First-principles data

DFT-PBEsol gives the (11-20) surface of Li2F in P-3m1 (5.8 Å film) an electron work function of 1.93 eV.
DFT-PBEsol gives the (100) surface of TaNbP2 in Imm2 (9.9 Å film) an electron work function of 4.71 eV.
HSE06@PBE gives the (010) surface of MgZnO2 in Pmc21 (22.4 Å film) a CBM depth below vacuum of 3.06 eV.
DFT-r2SCAN gives a neutral vacancy on the O sublattice (next to 1 Sn and 1 Ti) in Ba₂TiSnO₆ in #38 (40-atom supercell, elemental reference states) an E_form of 4.70 eV.
vdW-DF-cx predicts that neutral Ge on the Sn site (site 1 of 2) in SnGeSiN₄ in #6 (28-atom supercell, elemental reference states) (remark: doubtful: it includes the strain energy of another functional's geometry) has an E_form of -1.41 eV.
DFT-PBE gives TiSnO₄ in #65 a cell parameter a of 6.693 angstrom, a b lattice parameter of 6.717 angstrom, a c lattice constant of 3.093 angstrom, a mass density of 5.507 g cm⁻³, a mean NN distance of 1.998 angstrom and a shortest interatomic distance d_min of 1.985 angstrom.
DFT (LDA) predicts that the (100) face of Ti₃CN₂ in #11 (5.2 Å thick layer) has a density of electronic states g(E) within roughly 0.2 eV on either side of the Fermi level of 0.553 states/eV per atom.
Experiment gives Y2O3 (cubic, Ia-3) a mean surface energy of 1.66 J/m² (surface enthalpy). DFT-PBEsol predicts that the (0001) face of Y₂O₃ in #167 (14.9 Å thick layer) has a surface energy of 1.52 J m-2.
DFT-PBE predicts that substitutional Co on the Zn site in Mg₃ZnN in #166 (1/7 substitution) has a density of electronic states g(E) within roughly 0.4 eV on either side of the Fermi level of 0.382 states/eV per atom, a spin polarization near the Fermi level of -17.80 %, a net spin magnetisation per cell of 0.827 Bohr magnetons and a highest spin moment of any atom of 1.163 Bohr magnetons.
DFT-PBEsol gives substitutional H on the O site in rock-salt ZnO in #225 (12.5% H-doped) a cell parameter a of 4.285 angstrom, an average of the 6 shortest interatomic distances from the doping site of 2.152 angstrom and a change in average atomic volume of 1.387 %.
PBE+D3(BJ) predicts that Nb₂S₃Se in #156 has a cell parameter a of 3.335 angstrom and a c lattice constant of 24.22 angstrom.
PBE+D4 gives the (110) face of LaO in #225 (9.0 Å thick layer) (remark: doubtful: it includes the strain energy of another functional's geometry) a surface energy of 1.58 J m-2.